HSE06 on r2SCAN+rVV10 geometries predicts that a free-standing (101) slab of polar orthorhombic (Pca21) Hf0.5Zr0.5O2 with 4 cation layers (polar axis along c, alternating Hf and Zr planes, 1 OH⁻ adsorbed on the positive surface and 1 H⁺ on the negative surface per 37 Å² cell) (remark: not checked against measurements; sensitive to the arrangement of H; the k-mesh can miss a band edge) has an electron affinity E_vac − EC (bulk EC, surface with positive bound polarization charge) of 1.28 eV and a depth of the bulk conduction band minimum below the vacuum level of the negative polar face of 1.44 eV.
r2SCAN+rVV10 predicts that an isolated slab with 3 metal-atom layers built from bulk P21/c HfO2 in the (001) orientation (unpassivated) (remark: not checked against measurements; it may have no barrier to the lower form; only metastable; the k-mesh can miss a band edge) has an E_vac − E_CBM(bulk) at the surface with the higher vacuum level of 3.30 eV and an EA (bulk band edge, lower-vacuum-level surface) of 3.07 eV.
r2SCAN+rVV10 predicts that an isolated slab of 8 cation layers cleaved from bulk brookite TiO2 parallel to (100) (orientation given in the axes of a 9.2 × 5.4 × 5.1 Å cell, both faces clean) (remark: not checked against measurements; the k-mesh can miss a band edge) has an EA (bulk band edge, mean of both faces) of 5.27 eV.
one-shot HSE06 on r2SCAN+rVV10 orbitals and geometries predicts that a free-standing (111) slab of polar orthorhombic (Pca21) ZrO2 with 5 cation layers (polar axis: c, surface substitution: O by NH, 2 per face, cell area: 46 Å²) (remark: not checked against measurements; sensitive to the arrangement of H; the k-mesh can miss a band edge) has an electron affinity E_vac − EC (bulk EC, surface with positive bound polarization charge) of 0.62 eV and a depth of the bulk conduction band minimum below the vacuum level of the negative polar face of 2.02 eV.
r2SCAN+rVV10 gives an unsupported w-ZnO(10-10) film (P6_3mc, 6 cation layers) (lattice relaxed parallel to the surface, original as-cut areas, both faces bare) (remark: not checked against measurements; the k-mesh can miss a band edge) an EA (bulk band edge, mean of both faces) of 5.05 eV.
one-shot HSE06 on r2SCAN+rVV10 orbitals and geometries gives an unsupported w-GaN(0001) film (P6_3mc, 6 cation layers) (2×2 cell (35 Å²), adsorbed ion pairs at 3 per cell, Cl⁻ on the positive face, H⁺ on the negative face) (remark: not checked against measurements; sensitive to the arrangement of H; the k-mesh can miss a band edge) an electron affinity E_vac − EC (bulk EC, surface with positive bound polarization charge) of 5.36 eV and a depth of the bulk conduction band minimum below the vacuum level of the negative polar face of 1.66 eV.